compound	symmetry	system	functional	remark	defect formation energy E^f for a mid-gap Fermi level [eV]
luzonite-type InGa3P4	P-43m	Va_{Ga}, Δμ at the growth limit of lowest defect ΔHf	r²SCAN with HSE06 band edges	further charges may be stable	2.99
stibioclaudetite (SbAsO3)	-	Sn_{Sb}, Δμ at the growth limit of lowest defect ΔHf	r²SCAN+rVV10 with HSE06 band edges	-	1.37